SiH3N(CH3)2 on tetragonal MoSi2(112), Si-terminated, precovered with (CH3)3CN (2.4 nm⁻²) (supercell area of 1.65 nm²) was studied in RPBE//rev-vdW-DF2 (remark: the same calculation in rev-vdW-DF2 missed its lab check on clean surfaces), where its adsorption energy ΔE_ads (exothermic negative) equals 0.24 eV.

A complex of Mg incorporated on the Hf sublattice and Ta incorporated on the Hf sublattice in o-HfO2 (No. 29) (charge-state-specific ground-state geometry) was studied in HSE06 (remark: the supercell may bias an open shell's anisotropy; not checked against measurements), where its lowest eigenvalue of the elastic dipole tensor in charge state -2, with the Fermi level at the VBM (positive for lattice expansion) equals -3.0 eV, its P_2 (principal elastic dipole components ordered P_1 ≤ P_2 ≤ P_3, positive = expansive), q = -2, E_F = E_VBM equals 3.2 eV and its maximum principal elastic dipole, charge -2, E_F − E_VBM = 0 (positive for expansion) equals 6.3 eV.

Within ωB97M-V//ωB97X-D3(BJ), the gas-phase ion-pair formation e⁻ + Hf(OMe)4(SMe2) → Hf(OMe)4⁻ + Me2S⁺ + e⁻ (remark: not checked against measurements) is found to have a thermodynamic energy threshold E_thr at 0 K of 9.76 eV.

Within r²SCAN ΔSCF, Cu incorporated on the Ti sublattice in rutile TiO2 (charge -3, atom: O with 2 Ti at 1.87 Å and 1 Cu at 2.01 Å, 2.0 Å from the defect) (remark: such values missed their lab check) is found to have an E_B(O 1s) − E_B(O 1s, perfect crystal) of 0.12 eV, an O 1s BE shift due to initial-state effects, relative to the perfect lattice of 0.15 eV and a screening contribution to the O 1s binding-energy shift with respect to the pristine crystal of -0.03 eV.

SiH(CH3)3 adsorbed on Mo(110) precovered with 7.1 CH3 per nm² (1.12 nm² cell) was studied in r²SCAN+rVV10//rev-vdW-DF2 (remark: the same calculation in rev-vdW-DF2 missed its lab check on clean surfaces; an adsorbed state may be short-lived; it may split as it lands), where its shift in adsorption energy vs. the clean surface (positive if weaker) equals 0.16 eV.

the homogeneous gas-phase protolytic reaction between SiH2I2 and CH3C(O)OH producing SiHI2OC(CH3)(O) and H2 was studied in CCSD(T)//ωB97X-D3(BJ), where its Δ_rH(298 K) equals -76.1 kJ/mol.

Within HSE06 on r²SCAN geometries, an O atom (bonded to 3 In and 1 Zn; 3.87 Å from the defect) at an O vacancy (charge +2; the missing O was bonded to 4 In and 1 Zn; nearest metals Zn at 2.3 Å, In at 2.4 Å, In at 2.4 Å, In at 2.5 Å and In at 2.8 Å) in a-In-Zn-O (cation ratio In:Zn = 2:1) (remark: such values missed their lab check; a learned potential made the glass; includes a lasting rearrangement of the glass) is found to have a nuclear quadrupole coupling constant C_Q of ¹⁷O of -1.20 MHz.

thermal ALD of ZrAl3 on Al-terminated D023-ZrAl3(110) from ZrI4, then Al(N(CH3)2)3, then H2 (doses: 10 Pa for 2 s then 100 Pa for 10 s then 100 Pa for 10 s, with 5 s purges) was studied in a mean-field microkinetic model on r²SCAN+rVV10//rev-vdW-DF2 (worse than guessing on published processes) (remark: this model missed its lab check; saturation is unsure, as dense layers rebuild the surface; the cycles deposit an excess of the co-reactant's metal, off the film's composition, with solid AlN favoured; the amount may depend on the film's assumed reach; the co-reactant alone keeps depositing its own metal), where its net Al atom uptake per ALD cycle at 400 °C equals 200 atoms/nm² and its net Zr atom uptake per ALD cycle at 400 °C equals 6.3 atoms/nm².

Within PBE0-D3(BJ)//ωB97X-D3(BJ), the gas-phase protolysis of Ir(cod)Cp by N2H4 to Ir(NH2NH)(cod) + C5H6 (cod: 1,5-cyclooctadiene) (remark: the same calculation in ωB97M-V missed its lab check on activation energies; the saddle lies below the separated products) is found to have a H(TS) − H(separated reactants) at 298 K on the singlet (S = 0) surface of 114.6 kJ/mol.

An O atom (neighbours Ga at 1.94 Å (which has 4 O), In at 2.17 Å (5 O), In at 2.18 Å (6 O), In at 2.24 Å (6 O)) in a-In-Ga-O (cation ratio In:Ga = 2:1) (quenched configuration 5, free of defects, after an energy-lowering rearrangement, broadening width 1 eV, measured ZnO peak used as the energy calibration standard) was studied in LAK with a full core hole on r²SCAN geometries (remark: such values missed their lab check; a learned potential made the glass), where its oxygen K-edge photoabsorption onset (defined by σ reaching 0.25 Mb) equals 532.23 eV, its O K-edge XAS intensity-weighted average energy (IWAE, 528–548 eV) equals 538.51 eV, its E_peak (O K-edge XAS, peak 1 of 2) equals 533.7 eV and its O K-edge NEXAFS peak energy (2nd peak out of 2) equals 539.7 eV.

Within rev-vdW-DF2, an ordered monolayer of the thiol C6H6S (R-SH → RS* + ½ H2, R = phenyl) on bare Ir(111) (3.93 molecules per nm², 2 per cell) is found to have an average number of bonds to the surface of 3 per molecule and an average adsorbate–substrate bond length d(S–Ir) of 2.54 angstrom.

a substrate-free HfO2 film with a thickness of 6 cation layers, cut parallel to the (111) plane of the polar Pca21 crystal (polar axis c, with 1 × (OH⁻ added on the positive face and H⁺ added on the negative face), doped with 1 La for Hf and 1 interstitial H per 45 Å² cell, dopants in the middle layers) was studied in r²SCAN+rVV10 (remark: not checked against measurements), where its dopant formation energy with H2O and hexagonal La2O3 as sources and monoclinic HfO2 as sink equals 0.565 eV per La.

Within B3LYP-D4/C-PCM with 12 explicit outer waters, the aqueous [Ba(C4H4O6)(H2O)6] complex (tricapped trigonal prismatic, singlet, ligand bound by 2 alcohol OH and 1 carboxyl O, protonated at coordinated alcohol O ×2; ligand, in any protonation state: L-tartrate) is found to have a ⟨r(Ba–OH_alcohol)⟩ of 2.814 angstrom, a mean barium–carboxyl oxygen bond length of 2.852 angstrom, an average Ba–O_w bond distance of 2.877 angstrom, a number of H-bonds donated to outer-shell waters of 10 and a n_HB accepted from outer-shell waters of 10.

An O atom (bonded to 2 In, 1 Ga and 1 Zn; 3.56 Å from the defect) at an O vacancy (charge 0; the missing O was bonded to 1 In and 2 Zn; nearest metals Zn at 1.2 Å, In at 1.8 Å, Zn at 2.5 Å, Zn at 3.3 Å and Zn at 3.3 Å) in amorphous In-Ga-Zn oxide (In:Ga:Zn = 2:1:3) was studied in LAK on r²SCAN geometries (remark: such values missed their lab check; a learned potential made the glass), where its nuclear quadrupole coupling constant C_Q of ¹⁷O equals 1.80 MHz.

Ni on Au's site in AuAl2 (Fm-3m) was studied in r2SCAN, where its partial charge on nickel from Bader analysis equals -3.92 e, its magnetic moment on the Ni atom equals 0 μB, its relaxation volume equals -9.0 Å^3 and its closest Ni-Al contact equals 2.45 angstrom.

A surface Ta atom (bonded to 10 Ta, and to O of the adsorbate; level with the adsorbate-free surface's top heavy atom; one of 2 alike) beside intact adsorbed acetic acid on pristine Ta(110) (adsorption density 0.81 nm⁻²) was studied in PBEsol ΔSCF on r²SCAN+rVV10 geometries (remark: at best metastable, as a reacted form is lower), where its E_B(Ta 4f7/2) (E_F = 0, calibrated to one experimental line) equals 22.21 eV and its Ta 4f7/2 core-level shift with respect to the substrate line equals 0.64 eV.

Within ωB97M-V//ωB97X-D3(BJ), the gas-phase dissociative electron attachment e⁻ + NbO(OH)(OiPr)2 → NbO(OiPr)2 + OH⁻ (remark: not checked against measurements) is found to have a thermodynamic energy threshold E_thr at 0 K of 3.38 eV.

Within G0W0@ωB97X-D3(BJ)//ωB97X-D3(BJ), gaseous Ir(EtCp)(C2H4)2 (name: (ethylcyclopentadienyl)bis(ethylene)iridium) (remark: not checked against measurements) is found to have an E_B of occupied level 7 (numbered from the HOMO, degenerate levels grouped) of 10.5 eV, an E_B of occupied level 8 (numbered from the HOMO, degenerate levels grouped) of 10.6 eV, an E_B of occupied level 9 (numbered from the HOMO, degenerate levels grouped) of 11.8 eV, an E_B of occupied level 10 (numbered from the HOMO, degenerate levels grouped) of 12.5 eV, an E_B of occupied level 11 (numbered from the HOMO, degenerate levels grouped) of 12.9 eV and an E_B of occupied level 12 (numbered from the HOMO, degenerate levels grouped) of 13.5 eV.

the product complex of the gas-phase abstraction MoHCp(CO)3 + O → MoCp(CO)3 + OH (triplet) was studied in r²SCAN-D4//ωB97X-D3(BJ) (remark: not checked against measurements), where its 298 K enthalpy referenced to the isolated reactants equals -284.1 kJ/mol.

Within PBEsol ΔSCF on r²SCAN+rVV10 geometries, an O atom (bonded to H and C, and to Al of the surface; donating an H bond to O) of intact adsorbed EtOH on bare, unpassivated (1-102) surface of the α polymorph of Al2O3 (adsorption density 0.82 nm⁻²) (remark: not checked against measurements) is found to have an O 1s core-level binding-energy shift from O bonded to H and C in ethanol vapor of -0.18 eV.

an extra Ti atom in amorphous SiOₓ with x = 1.5 (for q = +2, averaged over cells with only the lowest-energy site of each counted) was studied in r2SCAN (remark: the glass is a bond-switching model), where its total magnetization equals 2 μB.

Within HSE06-D3(BJ)//r²SCAN+rVV10 with a ωB97M-V cluster correction, the reaction Ge-O-H* + SiMe3(NMe2) → Ge-O-SiMe3* + HNMe2 (next cycle's ligand exchange; following O-H* + GeCl4 → O-GeCl3* + HCl and then O-GeCl3* + H2O → O-GeCl2(OH)* + HCl and then O-GeCl2(OH)* + H2O → O-GeCl(OH)2* + HCl and then O-GeCl(OH)2* + H2O → O-Ge(OH)3* + HCl; the grafted Ge is bonded to one O of the surface) on α-cristobalite SiO2(101) with a single-silanol density of 4.9 nm⁻² (cell area 1.63 nm²) (remark: not checked against measurements) is found to have an E_ads before reaction (negative = bound) of -0.99 eV, a reaction energy after byproduct desorption, relative to the separated reactants of -1.04 eV, an energy of the adsorbed products relative to the separated reactants, prior to desorption of -1.36 eV and a desorption energy of the gas-phase product of 0.32 eV.

CH3CHCH2* dissociation to CH2CHCH2* and H* on the Al/Co-terminated CoAl(110) surface at a preadsorbed AlCl coverage of 6.6 nm⁻² (supercell area of 0.91 nm²) was studied in harmonic transition-state theory on rev-vdW-DF2 (remark: this method missed its lab check on clean surfaces' barriers; an adsorbed state may be short-lived; the layer rearranges into a higher form than its reference, and a lower one may exist), where its log10 of the backward rate constant in site⁻¹ s⁻¹ at 300 °C and unit coverages equals 2.7.

an O vacancy with one H inside, in amorphous InNbO (cation ratio In:Nb = 5:1) was studied in HSE06 (relaxed in HSE06) (remark: a learned potential made the glass; not checked against measurements; the RPA puts such levels lower in energy; single trapped electrons weren't searched, and may be lower in hybrids; some of its traps are shallow in r2SCAN, and may ionise in a larger cell), where its standard deviation over sites of the Fermi level at which charge states +1 and -1 have equal formation energy equals 0.26 eV and its transition energy E(+1/-1), standard deviation over sites, after any downhill jump in each charge state equals 0.25 eV.

Within r2SCAN, cubic Cu (No. 225) (stretched along [211], otherwise unconstrained) (remark: past the first instability in r2SCAN) is found to have a minimum Cu–Cu distance at maximum stress among atoms that are neighbors in the unstrained crystal of 2.44 angstrom and a maximum Cu-Cu distance at maximum stress among pairs that are neighbors at zero strain of 2.89 angstrom.

Al(CH3)2F* → Al(CH3)F* + CH3* on Rh(100) was studied in optB88-vdW//rev-vdW-DF2 (remark: the same calculation in rev-vdW-DF2 missed its lab check; no saddle, as the path falls straight to the products; a reactant or product has no intact minimum), where its maximum energy along the proposed reaction path, relative to the gas-phase reactant equals -1.18 eV.

Within rev-vdW-DF2, SiCl4* dissociation to SiCl3* + Cl* on the (110) face of Si-terminated Mo3Si carrying 3.7 N(CH3)2 per nm² (supercell area of 1.35 nm²) (remark: the search may have missed a lower arrangement of the layer; DFT didn't follow the whole path) is found to have a transition-state Si–Cl bond length for the bond being broken of 2.13 angstrom, a magnitude of the imaginary frequency at the transition state in the rigid-slab approximation of 108 1/cm, a Bader charge on the adsorbate in the transition state (net) of -0.24 e and a ZPE correction to the forward barrier of -0.02 eV.

Within ωB97X-D3(BJ), the pre-reactive complex for the protonolysis reaction SiF(OH)3 + H2O → Si(OH)4 + HF in the gas phase (spin-zero state) is found to have a scissile Si–F bond distance of 1.59 angstrom, a MBO of the Si–F bond that breaks in the reaction of 1.14, a scissile H–O bond distance of 0.97 angstrom, a MBO of the H–O bond that breaks in the reaction of 0.98, a Si-O internuclear distance for the bond formed in going from reactants to products of 3.43 angstrom and a Mayer bond order for the silicon–oxygen bond established in the course of the reaction of 0.03.

OH adsorbate on RuSi(110) in the CsCl structure, terminated by both Ru and Si, carrying 10.3 preadsorbed O per nm² (supercell area of 0.97 nm²) was studied in rev-vdW-DF2 (remark: the surface itself rearranges; the layer rearranges into a lower form than its reference; may include a further rebuilding of the surface), where its shortest O-Si distance (adsorbate O, surface Si) equals 1.68 angstrom and its r(O–H) within the adsorbate equals 0.98 angstrom.

An ordered alloy with Nb substituting for 1 of 8 Ti atoms in N1 Ti1 (No. 225) (neutral Ti7NbN8 cell of symmetry Fm-3m, in tension along [100], other stresses relaxed) was studied in r2SCAN, where its ε_trans along [010] at ε_axial = +13.6% equals -1.9 %, its ε_trans along [010] at ε_axial = +15% equals -2.2 % and its ε_trans along [010] at ε_axial = +17.5% equals -2.5 %.

Within PBEsol on r²SCAN geometries, Zn incorporated on the Nb sublattice in tetragonal N3 Nb4 (No. 139) (most stable of the symmetry-inequivalent sites) (remark: not checked against measurements) is found to have a heat of solution of zinc (references: bulk Zn and bulk Nb) of 2.44 eV.

Within HSE06, a complex of a substitutional S dopant and a substitutional Sn dopant in alpha-Ge (charge-state-specific ground-state geometry) is found to have a transition level ε(+1/+2) measured from the VBM of 0.27 eV, a ∂(ε(+2/+1) − E_VBM)/∂P of 8 meV/GPa and a rate of change with pressure of E_C − E_T for the (+2/+1) level of 43 meV/GPa.